When the surface reaction Al(C$_2$H$_5$)F_ads → Al(C$_2$H$_5$)_ads + F_ads on CoAl(110), Al/Co termination is calculated with RPBE//rev-vdW-DF2, the activation barrier relative to the adsorbed reactant is 0.59 eV.
When the reaction O-H* + hexyne → O-(hexyne·H)* (hexyne = 3-hexyne) on amorphous SiO2 with 4.1 OH per nm² (1.45 nm² cell, gas at 10 Pa) is calculated with transition-state theory on rev-vdW-DF2//r²SCAN+rVV10 (remark: this method missed its lab check on sticking probabilities; one patch of a glass that a learned potential made; the slab has a lower form), the Arrhenius activation energy of the reaction from the adsorbed state at 250 °C is 1.31 eV, the log10 of the first-order rate constant for reaction of the adsorbed species, in s⁻¹, at 250 °C is -1.7, the log10 of the backward rate constant (s⁻¹) at 250 °C is -5.8 and the base-10 logarithm of the reactive sticking coefficient, 250 °C is -11.2.
We ran LAK + Boltzmann transport with a constant relaxation time on SnTa3S6 in P63/mcm (r2SCAN structure) (remark: the same calculation in r2SCAN missed its lab check on Hall coefficients for a constant mean free path; so anisotropic that a polycrystal's value can lie far from the mean) and found that its weak-field ordinary Hall coefficient at 295 K with the magnetic field along the a axis is 6.21 ×10⁻¹⁰ m³/C, its R$_H$ (ordinary, B → 0, B ∥ c, T = 295 K, negative if electron-like) is 14.4 ×10⁻¹⁰ m³/C and its ordinary ⟨R$_H$⟩ (295 K, B → 0, orientation average) is 8.95 ×10⁻¹⁰ m³/C.
We ran r2SCAN meta-GGA on the (111) coherent twin boundary in CuAu in P4/mmm (remark: not checked against measurements) and found that its fault energy per unit area is 4.8 mJ/m².
We ran HSE06 hybrid DFT on wurtzite AlN with Mg on 25% of the cation sites and Ge on 25% of the cation sites (stress-free, one quasi-random Al24Mg12Ge12N48 cell, single domain) (remark: not checked against measurements) and found that its piezoelectric tensor element e33 is 1.28 C/m2, its piezoelectric tensor element e31 is -0.52 C/m2, its piezoelectric tensor element e15 is -0.32 C/m2 and its effective e$_{31}$ of a clamped film is -0.91 C/m2.
When a Ga atom (bonded to 4 O at 1.81 to 1.99 Å) in InGaZnO$_4$ (amorphous, low density, 4.75 g/cm³) (sample 2, generated by quenching, no defect introduced) is calculated with r²SCAN with semicore states (remark: such values missed their lab check; a learned potential made the glass), the ⁷¹Ga NMR quadrupolar coupling parameter C_Q is 29.1 MHz.
We ran r²SCAN+rVV10 on the etch step CH3F(g) → CH3 (on 1 O) + F (on 1 Ti) (CH3F breaking its C-F bond) on pristine anatase TiO$_2$(001) (cell area 1.28 nm²) (remark: not checked against measurements; a higher saddle may lie on the way; the saddle covers only a later part of the step; the saddle covers only part of the step) and found that its E$_b$,rev is 3.11 eV.
When the gas-phase ion-pair formation e⁻ + Fe(C4H6)(CO)2 → Fe(CO)2⁻ + 1,3-C4H6⁺ + e⁻ (ligand: butadiene) is calculated with r²SCAN-D4//ωB97X-D3(BJ) (remark: not checked against measurements; a ground state's spin is unsure), the 0 K thermochemical limit for the reaction is 10.03 eV.
We ran DFT-LDA on layered hexagonal phase of AlN with hafnium on 12.5% of the cation sites and a compensating cation-vacancy concentration of 4.17% of those sites, constrained to stay flat (zero stress, one Al$_{40}$Hf$_6$N$_{48}$ special quasirandom structure (SQS)) (remark: not checked against measurements) and found that its a lattice parameter is 3.332 Å and its c-axis length is 4.193 Å.
We ran transition-state theory on r²SCAN+rVV10 on the reaction tBuCOOH → C5H9O2* + H* (by C-H scission; tBuCOOH = pivalic acid) on clean Ru(0001) (1.01 nm² supercell, gas pressure 10 Pa) (remark: this method missed its lab check on sticking probabilities; with estimated vibrations) and found that its log10 of the prefactor of the reaction from the adsorbed state in s⁻¹ at 250 °C is 12.9 and its log10 of the first-order rate constant for reaction of the adsorbed species, in s⁻¹, at 250 °C is 6.0.
When the gas-phase dissociative electron attachment e⁻ + SnCl4(NCMe) → SnCl4⁻ + MeCN (NCMe: acetonitrile) is calculated with r²SCAN-D4//ωB97X-D3(BJ) (remark: not checked against measurements), the 0 K thermochemical limit for the reaction is -2.28 eV.
When an O atom (neighbours In at 2.05 Å (which has 5 O), In at 2.08 Å (6 O), In at 2.11 Å (6 O)) in amorphous In-Ga-Zn-O (In:Ga:Zn = 4:1:1) (pristine structure from quench run 3, 1 eV line broadening, absolute energy scale set by the measured peak of ZnO) is calculated with r²SCAN with half a core hole (remark: such values missed their lab check; a learned potential made the glass), the photon energy at which the O K-edge absorption cross section first reaches 0.25 Mb is 531.32 eV, the center of gravity of the O K-edge absorption from 528 to 548 eV is 538.34 eV, the O K-edge XAS peak position (1st of 2 peaks) is 533.3 eV and the O K-edge photoabsorption peak location (no. 2 of 2) is 538.1 eV.
We ran r2SCAN meta-GGA on a regular Si-O bond near the interface of SiO2 on GaN(1-100) (1.3 Å into the amorphous SiO2 from interface 1, total charge 0, reaction: Si-O + H2 → Si-H + H-O) (remark: one path at one site in one model; not checked against measurements) and found that its E$_{IS}$ relative to neutral site + H$_2$(g) is 0.19 eV, its energy of the transition state with respect to the neutral site plus free H$_2$ is 3.08 eV and its ΔE$_{FS}$ vs. neutral site + H$_2$(g) is 1.73 eV.
When interstitial Cl in wurtzite BeO in P63mc is calculated with DD-RSH-CAM (remark: a lower state may be missing; a further charge may be stable; the carriers may be the host's own; a charge may not be stable; this method missed its lab check), the most positive stable charge is 3 e.
We ran r²SCAN+rVV10 on the reaction N-H* + HfCp(NMe2)3 → N-Hf(C5H5)(NMe2)2* + HNMe2 (HfCp(NMe2)3 = (cyclopentadienyl)tris(dimethylamido)hafnium) at a full inhibitor layer of butylamine (bound by BuNH2 → C4H11N*; 1.7 per nm²), less one molecule per cell, on amorphous Si3N4 with 4.3 NH2 and 4.3 NH per nm² (1.16 nm² cell) (remark: one patch of a glass that a learned potential made; the slab has a lower form) and found that its Bader charge on the reacting H atom in the transition state is 0.47 e and its Bader charge on the reacting Hf atom in the transition state is 2.42 e.
When Cu on Hf's site in HfZrO4 in P-1 (an ordered alloy) is calculated with DD-RSH-CAM (remark: a further charge may be stable; this method missed its lab check), the q$_{min}$ (lowest stable charge state) is -3 e.
We ran B2GP-PLYP-D3(BJ)//ωB97X-D3(BJ) on the gas-phase electron-impact dissociative ionization MoFCl$_2$ + e⁻ → Cl⁺ + MoFCl + 2e⁻ (remark: not checked against measurements) and found that its 0 K thermochemical limit for the reaction is 16.96 eV.
We ran HSE06 hybrid DFT on an O vacancy with 2 N in place of 2 O beside it near the interface of amorphous SiO2 on amorphous InGaZnO4 (model 2) (0.5 Å into the amorphous InGaZnO4 from interface 1) (remark: one site in one model; this method missed its lab check) and found that its isotropic hyperfine coupling constant A$_{iso}$ of the 14N nucleus with the most spin density, charge state +1 is 29.1 MHz.
We ran HSE06 hybrid DFT on Ga on the As site (Ga$_\text{As}$) in gallium(III) arsenide (charge +1, spin 3/2, about Td symmetry, nucleus: Ga with 4 As at 2.45 to 2.46 Å, 4.72 Å from the atom with the most spin, mean of 12 alike) (remark: the ground state is unsure) and found that its net spin within the atom's Voronoi cell is -0.002 electrons, its PAW-sphere s spin population of the atom is -0.001 electrons, its l = 1 component of the spin population in the atom's PAW sphere is -0.003 electrons and its d contribution to the site's PAW-sphere spin magnetisation is 0.001 electrons.
We ran r²SCAN+rVV10 on an M-phase (P21/c) ZrO$_2$ ($\bar{1}$11) film with 3 layers of metal ions and vacuum on both sides (surface oxygen replaced by fluorine (2 F per O), 4 O exchanged per side per 44 Å²) (remark: not checked against measurements) and found that its (d_1,2 − d$_{bulk}$)/d$_{bulk}$ for cation planes numbered from the surface (mean over both sides of the slab) is 5.3 %.
When W randomly substituted for Si in tungsten silicide in I4/mmm (9% of Si sites, equivalent to 5.8 per 100 total lattice sites) is calculated with LDA on PBEsol geometries, the density of states at the Fermi level is 0.25 states/(eV atom).
We ran ωB97M-V//r²SCAN+rVV10 on CF$_2$ on AlN(0001), top Al atoms three-quarters NH$_2$-terminated and one-quarter NH$_3$-terminated (coverage 1.00 per nm², reacted: CHF2 (with H from the surface, on N)) (remark: not checked against measurements; the slab has an unscreened polarization field; other products may be lower) and found that its adsorption energy with surface reaction, referenced to the gas-phase molecule (exothermic negative) is -2.66 eV.
When the reaction RuO4 → RuO3* + O* at a full inhibitor layer of 1,3-dimethylimidazol-2-ylidene (bound by IMe → C5H7N2* + ½ H2; 3.4 per nm²), less one molecule per cell, on clean TiN (100) facet (supercell area of 1.78 nm²) is calculated with optB88-vdW//r²SCAN+rVV10 (remark: not checked against measurements; its electronic state is in doubt; other bonds change too), the energy of the adsorbed products relative to the separated reactants is -7.96 eV.
When gaseous Zr(OH)⁺ (triplet, cation of: hydroxozirconium) is calculated with PBE0-D3(BJ)//ωB97X-D3(BJ) (remark: the singlet is spin-contaminated, so the true gap is probably about twice this), the singlet energy relative to the triplet (without ZPE) is 0.24 eV.